{"formula": "zinc silicon nitride", "sg": "R3m", "xc": "r2SCAN meta-GGA", "electron effective mass [m_e]": 0.25}
{"formula": "In₂GaAsSb₂", "sg": "Pmn2₁", "xc": "DFT (PBEsol)", "a-axis lattice constant [angstrom]": 4.417, "lattice constant b [angstrom]": 13.26, "unit-cell parameter c [angstrom]": 6.221, "density ρ [g cm⁻³]": 5.630, "mean nearest-neighbour (NN) spacing [angstrom]": 2.613, "shortest As nearest-neighbour distance [angstrom]": 2.458}